First-principles data

molybdenum carbide (Mo₂C) in Pbcn, Zn dissolved, element-rich limits at μ_i = μ_i(pure element) or where a vacancy formation energy reaches zero, other compounds neglected by optB86b-vdW on r2SCAN geometries (remark: the same calculation in r2SCAN missed its lab check) → activation energy for Mo-vacancy-mediated diffusion at equilibrium under Mo-rich conditions, referenced to the most stable site 5.29 eV, activation energy for Mo-vacancy-mediated diffusion at equilibrium under C-rich conditions, referenced to the most stable site 5.01 eV
molybdenum nitride (MoN) in Pnma, Li dissolved, element-rich limits at μ_i = μ_i(pure element) or where a vacancy formation energy reaches zero, other compounds neglected by optB86b-vdW on r2SCAN geometries (remark: the same calculation in r2SCAN missed its lab check; the perfect host can distort, which makes this less sure; this route is in doubt) → activation energy for Mo-vacancy-mediated diffusion at equilibrium under Mo-rich conditions, referenced to the most stable site 3.76 eV, activation energy for Mo-vacancy-mediated diffusion at equilibrium under N-rich conditions, referenced to the most stable site 2.69 eV
MoP in P-6m2, dissolved Ca, rich limits set by the pure elements or spontaneous vacancies, ignoring other compounds by PBEsol on r2SCAN geometries (remark: the same calculation in r2SCAN missed its lab check; this route is in doubt) → activation energy for Mo-vacancy-mediated diffusion at equilibrium under Mo-rich conditions, referenced to the most stable site 6.27 eV, activation energy for Mo-vacancy-mediated diffusion at equilibrium under P-rich conditions, referenced to the most stable site 4.75 eV